First-principles data

Within HSE06 ΔSCF on r²SCAN+rVV10 geometries, a surface Hf atom (bonded to 5 F and 2 O, and to O of the adsorbate; 1.0 Å below the adsorbate-free surface's top heavy atom) beside intact adsorbed SiMe3(OMe) on fluorinated monoclinic HfO2(-111), with 18.3 F per nm² (coverage 0.76 per nm²) (remark: its lab check passed, but had no case like this; the surface is metastable, as it has a lower form; its calibration, in a metal, may not carry over; a bond of the surface opens; less sure, as electrons probably drifted into a level that the hole pulls down; less sure for a transition metal in a compound) is found to have a core-level Hf 4f7/2 binding energy (from the vacuum level of the adsorbate-free surface, calibrated to one measured line) of 26.00 eV.